{"compound": "ZrNbCN", "space_group": "P4mm", "system": "2 + 2 superlattice", "method": "PET-OMAD-S (machine-learned potential)", "K0 [GPa]": 248}
{"compound": "ordered Hf1.5Zr1.5CN", "space_group": "R-3", "system": "2 + 2 superlattice", "method": "DFT-PBEsol", "N(E) within ~0.4 eV of EF [states/eV per atom]": 0.571}